Simulation summary

glassy InGaZnO₄, Zn atom (neighbours O at 1.90, 1.90 and 1.92 Å; H at 1.71 Å; nearest metal Ga at 3.12 Å; 1.71 Å from the defect) at interstitial H (charge 0; as H on metal; nearest metals Zn at 1.7 Å, Zn at 2.0 Å, Ga at 2.7 Å, Zn at 2.9 Å and In at 3.2 Å) | LAK on r²SCAN geometries (remark: a learned potential made the glass; this form is never the stable one in HSE06) | local s spin magnetization inside the PAW sphere: -0.010 electrons | p spin population ρ_p inside the atom's PAW sphere: 0.016 electrons | n_d↑ − n_d↓ in the atom's PAW sphere: 0.073 electrons